Computed values

Within PBEsol, HgMg2Sn2Te5 (Cm) is found to have a volume of 28.2 Å³/atom.
Within PET-OMat-S (machine-learned potential), Cu2GeSTe3Zn (Amm2) (at 1.5 GPa) is found to have a volume of 24.9 Å³/atom.
Within rev-vdW-DF2, Pt3SnTe8 (C2/m) is found to have a volume of 26.5 Å³/atom.
Bi5PSc6 (C2/m) was studied in r2SCAN, where its volume equals 25.7 Å³/atom.